- oxygen vacancy with incorporated nitrogen near the interface between amorphous SiO2 and the amorphous InGaZnO4 beneath it, a-SiO2 side of interface 1, d = 0.3 Å: DFT-HSE06 (remark: one site in one model; the passivant doesn't stay bonded at the defect; its depth differs with its charge; this method missed its lab check) isotropic N-14 hyperfine coupling of the atom with the most spin (charge state +4) 16.2 MHz
- oxygen vacancy with incorporated nitrogen near the interface between amorphous Al2O3 and the amorphous InGaZn4O7 beneath it, a-Al2O3 side of interface 2, d = 0.4 Å: DFT-HSE06 (remark: one site in one model; this method missed its lab check) isotropic N-14 hyperfine coupling of the atom with the most spin (charge state 0) 25.3 MHz
- oxygen vacancy with incorporated nitrogen near the interface between amorphous Al2O3 and the amorphous InGa3Zn2O8 beneath it, a-Al2O3 side of interface 2, d = 0.4 Å: DFT-HSE06 (remark: one site in one model; this method missed its lab check) isotropic N-14 hyperfine coupling of the atom with the most spin (charge state 0) 21.1 MHz
- O vacancy with one extra N atom near the interface between (001)-oriented bixbyite In2O3 and an amorphous Al2O3 overlayer, 0.0 Å deep in bixbyite-phase In2O3, relative to interface 1: DFT-HSE06 (remark: one site in one model; this method missed its lab check) isotropic N-14 hyperfine coupling of the atom with the most spin (charge state +2) 36.5 MHz
- O-vacancy complex with 2 N in place of 2 neighboring O, near the interface between amorphous Al2O3 and the amorphous InGaZnO4 beneath it, a-Al2O3 side of interface 1, d = 2.0 Å: DFT-HSE06 (remark: one site in one model; this method missed its lab check) isotropic N-14 hyperfine coupling of the atom with the most spin (charge state +1) 30.2 MHz
- O-vacancy complex with 2 N in place of 2 neighboring O, near the interface between amorphous HfO2 and the amorphous InGa3Zn2O8 beneath it, a-HfO2 side of interface 1, d = 0.2 Å: DFT-HSE06 (remark: one site in one model; this method missed its lab check) isotropic N-14 hyperfine coupling of the atom with the most spin (charge state +4) 16.5 MHz
- Ga vacancy near the pseudomorphic Al0.5Ga0.5N/GaN(0001) interface, 6.0 Å into the Al0.5Ga0.5N from interface 2, the N-face (000-1) of GaN against Al0.5Ga0.5N, site bonded to 4 N: DFT-HSE06 (remark: one site in one model; this method missed its lab check) isotropic N-14 hyperfine coupling of the atom with the most spin (charge state 0) 10.3 MHz
- V_O+NH near the interface of amorphous HfO2 on amorphous InGaZn4O7, a-InGaZn4O7 side of interface 1, d = 0.6 Å: DFT-HSE06 (remark: one site in one model; this method missed its lab check) isotropic N-14 hyperfine coupling of the atom with the most spin (charge state +1) 31.3 MHz